| Formula | Space group | Case | Theory | Remark | Result | observed |
|---|---|---|---|---|---|---|
| USi3 | Pm-3m, no. 221 | +0.5% biaxial strain in the (001) plane | r²SCAN+rVV10 | - | density of states within about 0.2 eV of the Fermi energy 0.679 states/eV per atom; ⟨v_F⟩ 4.639 10⁵ m/s; E_strain 0.660 meV per atom; half-trace of the in-plane stress tensor (compression negative) 1.356 GPa | - |
| Ti3Nb2ZrGe2Si | Amm2, no. 38 | - | r²SCAN | - | density of states within about 0.2 eV of the Fermi energy 0.310 states/eV per atom | - |
| MnIrO4 | P2/m | -2% biaxial strain in the (100) plane | r²SCAN+rVV10 | doubtful | density of states within about 0.2 eV of the Fermi energy 0.369 states/eV per atom; spin polarization around the Fermi energy 82.05 %; largest atomic spin magnetic moment 2.754 μ_B; E_strain 9.956 meV per atom; half-trace of the in-plane stress tensor (compression negative) -6.328 GPa | - |
| GaTi2C MAX phase | P6_3/mmc, no. 194 | -2.4% uniaxial strain along [0001] | MS-PBEl | - | density of states within about 0.2 eV of the Fermi energy 0.338 states/eV per atom; E_strain 6.130 meV per atom; tension-positive uniaxial stress -6.583 GPa | - |
| Mo2ZrSe4Te2 | Cm, no. 8 | +3% biaxial strain in the (010) plane | r²SCAN | - | density of states within about 0.2 eV of the Fermi energy 0.416 states/eV per atom | - |
| CuMn4V5 | P4/mmm, no. 123 | - | v2-sregTM | - | density of states within about 0.2 eV of the Fermi energy 0.545 states/eV per atom | - |
| In5RhHf | P4/mmm, no. 123 | - | vdW-DF-cx | - | density of states within about 0.2 eV of the Fermi energy 0.414 states/eV per atom | - |
| Co4PdPt3 | P4mm, no. 99 | no spin | PBEsol+SOC | - | density of states within about 0.2 eV of the Fermi energy 2.314 states/eV per atom | - |
| Ta2PbBaSe6 | P4/mmm, no. 123 | - | vdW-DF3-opt1 | doubtful | density of states within about 0.2 eV of the Fermi energy 0.391 states/eV per atom | - |
| Ga2CrAs2 | Ibam, no. 72 | - | r²SCAN | - | density of states within about 0.2 eV of the Fermi energy 0.094 states/eV per atom; spin polarization around the Fermi energy 32.59 %; largest atomic spin magnetic moment 2.133 μ_B | - |
| IrTaTi2 | Ama2, no. 40 | - | SCAN | - | density of states within about 0.2 eV of the Fermi energy 0.936 states/eV per atom | - |
| Zr3Hf3GeSi2 | P-62m, no. 189 | - | r²SCAN+SOC | doubtful | density of states within about 0.2 eV of the Fermi energy 0.488 states/eV per atom | - |
| Ir2NiSe4 | C2/m, no. 12 | -2.4% uniaxial strain along [001], other dimensions held | HSE | - | density of states within about 0.2 eV of the Fermi energy 0.441 states/eV per atom | - |
| BiInAu2 | P4/mmm, no. 123 | -2.25% uniaxial strain along [100], other dimensions held | rMGGAC | doubtful: the run may have ended in a false, metastable or unconverged electronic or spin state | density of states within about 0.2 eV of the Fermi energy 0.391 states/eV per atom; ⟨v_F⟩ 10.61 10⁵ m/s | - |
| Hf3SSe3Te2 | Cm, no. 8 | -1.6% biaxial strain in the (100) plane | rev-vdW-DF2 | - | density of states within about 0.2 eV of the Fermi energy 0.166 states/eV per atom; E_strain 2.668 meV per atom; half-trace of the in-plane stress tensor (compression negative) -0.963 GPa | - |
| TiZrSi | P-62m, no. 189 | - | r²SCAN | - | density of states within about 0.2 eV of the Fermi energy 0.580 states/eV per atom | - |
| IrCo3Ge4 | C2/m, no. 12 | - | r²SCAN | - | density of states within about 0.2 eV of the Fermi energy 0.500 states/eV per atom; shear modulus (VRH average) 83.71 GPa; Young's modulus (Voigt–Reuss–Hill average) 213.8 GPa; isotropic Poisson ratio (VRH) 0.277; polycrystalline longitudinal sound velocity 5.223 km s⁻¹; shear sound speed (polycrystalline) 2.901 km s⁻¹ | - |
| MoTiSe4 | Cm, no. 8 | - | r²SCAN+SOC | - | density of states within about 0.2 eV of the Fermi energy 0.543 states/eV per atom | - |
| Cu7Ti2 | Fmmm, no. 69 | on the lattice of Ti2Co7 | LDA | - | density of states within about 0.2 eV of the Fermi energy 0.621 states/eV per atom | - |
| FeCuCaGe2 | I-4m2, no. 119 | - | HSE | not the ground state | density of states within about 0.2 eV of the Fermi energy 0.198 states/eV per atom; spin polarization around the Fermi energy 30.86 %; largest atomic spin magnetic moment 3.024 μ_B | - |
| Hf5ZrRh4 | P4/mmm | - | rSCAN | - | density of states within about 0.2 eV of the Fermi energy 0.729 states/eV per atom | - |
| Zn5RuSc | P4/mmm, no. 123 | - | WC | - | density of states within about 0.2 eV of the Fermi energy 0.599 states/eV per atom | - |
| WFe5Si4 | P4/mmm, no. 123 | - | r²SCAN | - | density of states within about 0.2 eV of the Fermi energy 0.253 states/eV per atom; shear modulus (VRH average) 158.3 GPa; Young's modulus (Voigt–Reuss–Hill average) 401.5 GPa; elastic stiffness c11 541.9 GPa; elastic stiffness c12 151.8 GPa; elastic stiffness c13 176.0 GPa | - |
| CuNiRu | Imm2, no. 44 | +2.4% uniaxial strain along [010] | r²SCAN | - | density of states within about 0.2 eV of the Fermi energy 1.441 states/eV per atom; ⟨v_F⟩ 2.125 10⁵ m/s; E_strain 2.426 meV per atom; tension-positive uniaxial stress 2.713 GPa | - |
| La2Mo2C3 | C2/m | +1.5% biaxial strain in the (100) plane | TM | doubtful: the average over energy may be far from the value at the Fermi level itself, and can even change the other way | density of states within about 0.2 eV of the Fermi energy 0.407 states/eV per atom | - |
| Bi2Te3 | C2/m, no. 12 | at 2 GPa | rev-vdW-DF2 | - | density of states within about 0.2 eV of the Fermi energy 0.082 states/eV per atom | - |
| Co3CeB2 | P6/mmm, no. 191 | - | PBEsol+SOC | - | density of states within about 0.2 eV of the Fermi energy 0.582 states/eV per atom | - |
| AlCo2Mo2 | Immm, no. 71 | on the lattice of Ti2Co2Al | GGA-PBEsol | - | density of states within about 0.2 eV of the Fermi energy 1.022 states/eV per atom | - |
| MnS2 | P-3m1, no. 164 | +1.2% biaxial strain in the (0001) plane | rev-vdW-DF2 | - | density of states within about 0.2 eV of the Fermi energy 0.468 states/eV per atom; ⟨v_F⟩ 2.426 10⁵ m/s; spin polarization around the Fermi energy -44.86 %; largest atomic spin magnetic moment 2.787 μ_B; magnetocrystalline anisotropy energy E_MCA (positive favors an easy axis) -0.038 meV per atom; magnetocrystalline anisotropy constant K (K > 0 for an easy axis) -0.356 MJ/m³ | unstrained MnS2 (Pa-3): ordered moment = 5 μB (for Mn, 4.2 K) |
| Cd2Ag2La | I4/mmm, no. 139 | - | r²SCAN | - | density of states within about 0.2 eV of the Fermi energy 0.661 states/eV per atom | - |
| Mo4N3 | I4/mmm, no. 139 | - | N12 | - | density of states within about 0.2 eV of the Fermi energy 0.909 states/eV per atom | - |
| AlNi4Y2Ge3 | P-4m2, no. 115 | +3% uniaxial strain along [100], other dimensions held | r²SCAN+rVV10 | - | density of states within about 0.2 eV of the Fermi energy 0.588 states/eV per atom | - |